Calculated properties

fluorinated monoclinic HfO2(-111) with 18.3 F per nm², after 4.6 exchanges per nm² of O for 2 F, one impact of a neutral 50 eV Ar atom, incident at 90° to the surface plane, undeflected path 0.85 Å from F and 1.61 Å from Hf, respectively 2.1 and 2.9 Å beneath the highest host atom, depth positive below that atom, target temperature 0 K
functional: r²SCAN molecular dynamics
remark: one trajectory, not a mean
kinetic energy of the projectile at t = 25.7 fs: 32.25 eV
kinetic energy of the projectile at t = 26.7 fs: 29.68 eV
kinetic energy of the projectile at t = 48.5 fs: 11.05 eV
kinetic energy of the projectile at t = 89 fs: 1.54 eV
kinetic energy of the projectile at t = 202.4 fs: 1.21 eV
kinetic energy of the projectile at t = 274.3 fs: 1.98 eV

GaN(0001) with 75% of a monolayer of Cl, counted per top Ga atom, one impact of a neutral 15 eV Ar atom, 0° off-normal, 0 K slab, initial line of flight 1.42 Å from Cl (1.8 Å above z = 0) and 0.16 Å from Ga (0.1 Å below), depth z positive into the slab from the outermost host atom
functional: r²SCAN molecular dynamics
remark: one trajectory, not a mean
kinetic energy of the projectile at t = 1.3 fs: 15.02 eV
kinetic energy of the projectile at t = 8.9 fs: 14.96 eV
kinetic energy of the projectile at t = 16.6 fs: 14.26 eV
kinetic energy of the projectile at t = 24.7 fs: 11.30 eV
kinetic energy of the projectile at t = 30.3 fs: 8.54 eV
kinetic energy of the projectile at t = 34.4 fs: 7.09 eV